Computed values

At the HSE06+D3(BJ) level, the sulfur vacancy near the interface between hexagonal BN and monolayer MoS$_2$ (1.5 Å into the monolayer MoS2 from interface 2, at a site bonded to 3 Mo) (remark: one site in one model; this method missed its lab check) shows an isotropic Mo-95 hyperfine coupling of the atom with the most spin (charge state -2) of 35.5 MHz.